{"formula": "tetragonal TaFePt₆ intermetallic", "sg": "P4/mmm", "xc": "DFT-r2SCAN", "D_calc [g/cm3]": 19.3}
{"formula": "monoclinic C₁₂H₁₃N₃O₄", "sg": "Cc", "xc": "r2SCAN+rVV10", "elastic stiffness constant C44 [GPa]": 9.3, "elastic stiffness constant C55 [GPa]": 1.3, "elastic stiffness constant C66 [GPa]": 3.4, "elastic stiffness constant C15 [GPa]": 0.9, "elastic stiffness constant C25 [GPa]": -0.3, "elastic stiffness constant C35 [GPa]": 0.5}
{"formula": "orthorhombic NbSnBi intermetallic", "sg": "Fddd", "xc": "DFT-r2SCAN", "DOS at the Fermi level [per eV per atom]": 0.39}
{"formula": "hexagonal chromium arsenide Cr₂As", "sg": "P6̄2m", "xc": "DFT-r2SCAN", "magnetization M [μ_B/atom]": 0.27}
{"formula": "Ca2Sn3O8", "sg": "P63mc", "xc": "DFT-r2SCAN", "effective hole mass parallel to the ab plane [m₀]": 37, "hole effective mass along c [m₀]": 11}
{"formula": "orthorhombic Ti₃CBi", "sg": "Cmcm", "xc": "DFT-r2SCAN", "bulk modulus K [GPa]": 120}
{"formula": "monoclinic SrAg₂GeSe₂S₂", "sg": "C2", "xc": "DFT-r2SCAN", "occupied Se 4p band center relative to the valence band maximum [eV]": -3.63, "3p orbital population per S atom (occupied states)": 4.9, "occupied S 3p band center relative to the valence band maximum [eV]": -3.99}
{"formula": "monoclinic copper titanium fluoride Cu₂TiF₈", "sg": "C2/m", "xc": "r2SCAN+U", "E_f [eV per atom]": -2.63}
{"formula": "Tl2AgICl4", "sg": "P2/m", "xc": "r2SCAN+SOC", "spin-orbit-induced spin splitting in the valence band [meV]": 0.00, "valence-band spin-splitting constant [eV Å]": 0.00, "conduction-band spin splitting [meV]": 0.00, "conduction-band spin-splitting coefficient α [eV Å]": 0.00}
{"formula": "Ca2CuSi", "sg": "Amm2", "xc": "DFT-r2SCAN", "volume [Å³ per atom]": 24.1}
{"formula": "trigonal rubidium sodium titanium bromide RbNaTiBr₆", "sg": "P312", "xc": "r2SCAN+rVV10", "E_f [eV per atom]": -1.56}
{"formula": "monoclinic C₂₀H₁₀Br₂N₂", "sg": "C2/c", "xc": "r2SCAN+rVV10 shifted to the HSE06 gap", "static index of refraction (electronic only)": 2.07, "high-frequency dielectric constant": 4.30, "index of refraction n for 589 nm light": 2.28, "long-wavelength birefringence": 0.862, "birefringence Δn at 589 nm": 1.176, "photon energy hν at the 1 per micron onset of direct absorption [eV]": 2.37}